Calculated properties

FeCo8Ni [No. 6], aluminum replacing iron (Al_{Fe}), substitution level 1/4 / PET-OMat-S (machine-learned potential) / substitution energy E_sub: -0.9 eV
scheelite-type LuVO4 [I41/a], Au substituting for V, 12.5% Au / r2SCAN meta-GGA (remark: doubtful: the cell's symmetry or starting geometry may have kept it from a lower structure) / M_tot per cell: 2 Bohr magnetons / maximum local spin moment: 0.458 Bohr magnetons
Ta6CrAlC4 [P-6m2], neutral Al-on-Ta antisite (site 1 of 3), 48-atom cell, from the pure elements / DFT (PBEsol) / E_form: 2.0 eV
La2MnAuN [No. 123] / r2SCAN+rVV10 / electronic density of states near the Fermi level (within about 0.4 eV): 0.650 states/eV per atom / spin polarization near the Fermi level: -9.63 % / maximum local spin moment: 3.409 Bohr magnetons
Zr2PtGa3 [No. 194], neutral zirconium monovacancy (V_{Zr}), 36-atom simulation cell, with respect to the elemental phases / r2SCAN+SOC (remark: doubtful: it includes the strain energy of another functional's geometry) / E_form: 2.0 eV
La2IrNi4Sb3 [No. 115] / HISS / electronic density of states near the Fermi level (within about 0.4 eV): 0.576 states/eV per atom
PrAuAl [No. 62] / HSE06 hybrid DFT / electronic density of states near the Fermi level (within about 0.4 eV): 0.511 states/eV per atom / spin polarization near the Fermi level: -8.59 % / maximum local spin moment: 2.070 Bohr magnetons
SiSbSe3 [No. 148], 2D sheet, thickness 1 layer / PBEsol+D3 / reciprocal of the direction-averaged inverse hole effective mass: 0.660 mₑ
NbCr2 [P63/mmc], (10-10) surface, 4.2 Å film / DFT (PBEsol) / surface energy γ: 3.3 J m⁻²
HfW2TiO8 [Imm2] / r2SCAN meta-GGA / electronic density of states near the Fermi level (within about 0.4 eV): 0.387 states/eV per atom
Pd3AuSn, thin (001)-oriented layer, thickness: approx. 9 Å, indexing: ordered cell, substitution: Ag for outermost Sn / HSE06 hybrid DFT / calculated band gap: 0.0 eV
Co2AuSi4 [No. 166], arsenic replacing silicon (As_{Si}) (10-fold site), substitution level 1/16 / r2SCAN-L / electronic density of states near the Fermi level (within about 0.4 eV): 0.385 states/eV per atom
Sc3ZnAl3Ge2 [No. 157], gallium replacing germanium (Ga_{Ge}), substitution level 1/6 / r2SCAN meta-GGA / substitution energy E_sub: 0.2 eV
Tl2MnGeCl6 [R-3], neutral Ge-on-Tl antisite, 30-atom cell, from the pure elements / vdW-DF2 (remark: not the ground state; doubtful: it includes the strain energy of another functional's geometry) / E_form: 2.9 eV
FeNb2O6 [C2/m], (010) surface, 7.5 Å film / HSE06 hybrid DFT / magnetic moment per atom: 0.4 μB per atom
ordered Ge0.25Si0.75 [No. 59] / r2SCAN meta-GGA / enthalpy of formation: 0.0 eV per atom